Simulation summary

Crystal  Symmetry  System  Theory  N(E) within ~0.2 eV of E$_F$ [states/eV per atom]
delta′-niobium(III) nitride  P6$_3$/mmc, hexagonal  (10$\bar{1}$0) face, 10.2 Å thick layer  r2SCAN  0.404